Simulation summary

| Formula | Symmetry | System | Theory | Volume per atom [Å³/atom] |
|---|---|---|---|---|
| TiAgZnCd | P4mm | - | LAK | 18 |
| Pb3CdSTe3 | R3m | - | r2SCAN meta-GGA | 31 |
| VCrRu2 | P4/mmm | - | DFT (PBEsol) | 13 |
| CdZnSeTe | P3m1 | -3% biaxial strain in the (0001) plane | r2SCAN meta-GGA | 28 |